First-principles data

With optB88-vdW//r2SCAN+rVV10, we obtain for the reaction HfCl4 → HfCl3* + Cl* at a full inhibitor layer of butanal (bound by butanal → C4H7O* + ½ H2; 5.9 per nm²) on bare Mo(110) surface (lateral cell area: 1.54 nm²) (remark: not checked against measurements; a product has no bond to the surface, and might desorb; includes a rearrangement of the surface) a ΔE, separated reactants → adsorbed products of -1.02 eV. Calculations on the reaction CH4* → CH3* + H* on Co(0001) with r2SCAN+rVV10//rev-vdW-DF2 (remark: not checked against measurements) yield a ΔEr (each adsorbed species calculated separately) of -0.35 eV. Calculations on the reaction SiCl3N(CH3)2* → N(CH3)2* + SiCl3* on Si-terminated MnP-type RhSi(011) (axes b < a < c) with RPBE//rev-vdW-DF2 (remark: not checked against measurements) yield a ΔEr (each adsorbed species calculated separately) of -0.72 eV. With RPBE//rev-vdW-DF2, we obtain for conversion of surface-bound cyclo[C(CHCH3)CHCH(O)CHCH] to cyclo[C(CCH3)CHCH(O)CHCH] by O adatoms, with OH* as co-product, on Ru(10-11) (remark: not checked against measurements) a ΔEr (each adsorbed species calculated separately) of 0.40 eV. Calculations on the reaction Ti(N(CH3)2)2(NH2)* → Ti(N(CH3)2)2(NH)* + H* on N/Ti-terminated TiN(100) with RPBE//rev-vdW-DF2 (remark: this method puts whole depositions too far uphill) yield a ΔEr (each adsorbed species calculated separately) of 0.18 eV. Calculations on the SiH2CH3* → SiHCH3* + H* step on the Si-terminated PtSi(011) slab (axes b < a < c) with r2SCAN+rVV10//rev-vdW-DF2 (remark: not checked against measurements) yield a ΔEr (each adsorbed species calculated separately) of -0.37 eV. Calculations on the reaction H* + H* → H2(g) (recombinative desorption) at neighbouring atoms of two dimers in one row (Si-H and Si-H) on H-covered Si0.5Ge0.5(001)-2×1 (2.46 nm² cell) with RPBE//r2SCAN+rVV10 (remark: not checked against measurements; one random arrangement of the alloy) yield a ΔE to the non-interacting products (reaction energy) of 2.11 eV, a reaction energy to the adsorbed products, before desorption of 2.14 eV and a desorption energy of the volatile product of -0.03 eV. With ωB97M-V//r2SCAN+rVV10, we obtain for the reaction C3H9OSi* + H* → C3H10OSi at a full inhibitor layer of (dimethylamino)trimethylsilane (bound by SiMe3(NMe2) + H* → SiC3H9* + C2H7N; 2.5 per nm²) on NH2/OH/NH-terminated amorphous Si2N2O (1.7, 3.4 and 3.4 groups/nm², respectively) (lateral cell area: 1.18 nm²) (remark: r2SCAN+rVV10 missed its lab check on layers' densities and losses; its edge-sharing tetrahedra may be unusually reactive; one patch of a glass that a learned potential made; the slab has a lower form) an energy change of reaction, with the gaseous product released from the surface of 4.10 eV. Calculations on the reaction La-O + HF → La-F + H-O of one molecule with one La-O bond in glassy La2Si2O7 (lowest identified by screening such bonds) with rev-vdW-DF2 on r2SCAN+rVV10 geometries (remark: the same calculation in r2SCAN+rVV10 missed its lab check on reaction energies; a learned potential made the glass; the search is unsure in glasses with a metal; the attacked bond doesn't fully break) yield an energy of the product minus that of the free molecule plus the empty glass of -2.45 eV. With r2SCAN+rVV10, we obtain for the reaction NH2* + butanal → N=C4H8* + H2O on AlN(0001) slab in which three of every four top aluminum atoms carry NH2 and the fourth carries NH3 (lateral cell area: 1.00 nm²) (remark: not checked against measurements; other bonds change too; the polar slab has an unscreened field) a ΔE, separated reactants → adsorbed products of -0.12 eV, an overall reaction energy, separated reactants to separated products of 0.20 eV and a ΔE_des (gaseous product) of 0.32 eV. With r2SCAN+rVV10//rev-vdW-DF2, we obtain for the reaction Co(iPr-amd)2* + H* → Co(iPr-amd)* + HiPr-amd* on Al/Co-terminated CoAl(110) (HiPr-amd: N,N'-diisopropylacetamidine, iPr-amd: N,N'-diisopropylacetamidinate) (remark: this method puts whole depositions too far uphill; the energy of spin polarization is rev-vdW-DF2's; the program warned about an electronic state; the slab's lower magnetic state isn't used) a ΔEr (each adsorbed species calculated separately) of -0.82 eV. With RPBE//rev-vdW-DF2, we obtain for the fragmentation of adsorbed SiBrN(CH3)2 into N(CH3)2 and SiBr adspecies on Si-terminated t-WSi2(112) (remark: not checked against measurements) a ΔEr (each adsorbed species calculated separately) of -0.34 eV. Calculations on the reaction Ta(N(CH3)2)5* → Ta(N(CH3)2)4* + N(CH3)2* on N-terminated ε-TaN(10-11) with RPBE//rev-vdW-DF2 (remark: this method puts whole depositions too far uphill) yield a ΔEr (each adsorbed species calculated separately) of -2.86 eV. With RPBE//r2SCAN+rVV10, we obtain for the reaction O-H* + O-ZnEt* → (O)2Zn* + C2H6 (later ligand exchange; following O-H* + ZnEt2 → O-ZnEt* + C2H6; the grafted Zn is bonded to one O and two OH of the surface) on α-phase Al2O3(0001) surface after hydroxylation, with an areal density of bridging OH of 15.3 nm⁻² (1.37 nm² slab cell) (remark: not checked against measurements) a ΔE to the non-interacting products (reaction energy) of 0.23 eV, a reaction energy to the adsorbed products, before desorption of 0.38 eV and a desorption energy of the volatile product of -0.15 eV. Calculations on the reaction B-N + NH3 → B-NH2 + H-N of one molecule with one B-N bond in amorphous sp²-bonded BN (at one 1.5 Å bond picked as typical, with the attacked B bonded to 3 N, and the leaving N to 3 B at angles of 114° and 115° to the bond) with r2SCAN on r2SCAN+rVV10 geometries (remark: the same calculation in r2SCAN+rVV10 missed its lab check on reaction energies; the glass is a bond-switching model; other bonds change too) yield an energy of the product minus that of the free molecule plus the empty glass of -0.41 eV. With ωB97M-V//r2SCAN+rVV10, we obtain for the reaction [CH3O3S]* + Ru(EtCp)2 → EtCp* + [CH3O3S]Ru(EtCp) (Ru(EtCp)2 = bis(ethylcyclopentadienyl)ruthenium) at a full inhibitor layer of methanesulfonic acid (bound by MeSO3H + OH* → CH3SO3* + H2O; 3.4 per nm²) on amorphous SiO2 surface bearing 4.1 OH groups per nm² (lateral cell area: 1.45 nm²) (remark: not checked against measurements; one patch of a glass that a learned potential made; the slab has a lower form) a ΔE, separated reactants → adsorbed products of 1.99 eV and an overall reaction energy, separated reactants to separated products of 2.86 eV.